Calculated properties

crystal & symmetry & case & functional & remark & result & observed \\
\hline
BAlN2 & P3m1 & (11-20) surface, 4.3 Å film & PBE+D3(BJ) & doubtful: it includes the strain energy of another functional's geometry & surface energy σ 1.87 J/m² & - \\
ScHO2 & Cmc21 & two-dimensional (2D) nanosheet, 1 layer thick & r2SCAN+D3(BJ) & - & E_vac − E_CBM 0.69 eV & - \\
HgAl2Se4 & C2 & Sn substitutional on Al (Sn_Al) (site 2 of 2), biaxial ε_∥ = +3% on (110), 25% Sn & PBEsol & - & a 8.161 Å; b-axis length 11.11 Å; lattice parameter c 5.847 Å; mean dopant-site bond length (CN = 4) 2.696 Å; change in average atomic volume 2.409 % & - \\
B1 ZrC & - & (001) face, 11.8 Å thick & WC & - & workfunction 4.16 eV & ZrC (Fm-3m): work function 3.8 eV \\
cubic BaF2 & Fm-3m & neutral Ba vacancy, 24-atom cell, Ba-rich & PBEsol+D3 & doubtful: it includes the strain energy of another functional's geometry & ΔE_f 14.13 eV & - \\
Pb3HgSeTe3 & Amm2 & - & HSEsol & - & calculated band gap 0.40 eV & - \\
ordered Sn0.125Si0.375Ge0.5 & C2 & B substitutional on Si (B_Si) (site 3 of 3), 1 of 12 replaced & PBE & doubtful: it includes the strain energy of another functional's geometry & substitution energy 0.90 eV & - \\
Na2ZnHfO4 & C2/m & - & HSE06@PBE & - & calculated lowest direct band-gap energy E_dir 5.147 eV & - \\
AgAlW2O8 & P2/c & - & PBEsol & - & mean atomic volume 11.4 Å^3/atom & - \\
TaRuO4 & Cmmm & (100) face, 6.4 Å thick & LDA & - & calculated band gap 0.00 eV & - \\
ZrTaIr2Si2 & Pmn21 & (100) face, 5.8 Å thick & LDA & - & average DOS within approximately ±0.2 eV of the Fermi level 0.861 states/eV per atom & - \\
TiTaCo2Si2 & Pmn21 & (100) surface, 5.5 Å film & PBEsol & - & average DOS within approximately ±0.2 eV of the Fermi level 0.903 states/eV per atom & - \\